Calculations on the band of the Si-O stretch of OH bonded to Si (mixed with the motion of the slab's own bonds; the lower in wavenumber of 2 such; one mode per cell) at the reacting site after the step O-H* + O-HfI3* → (O)2HfI2* + HI (earlier: HfI4 binds at O-H and loses I as HI) on amorphous SiO2 surface with 4.1 OH groups per nm² (A_cell = 1.5 nm²) with DFT-PBEsol (remark: one small patch, and a learned potential made the glass; the product may have lower forms) yield an average interatomic distance in the bonds that stretch of 1.632 Å.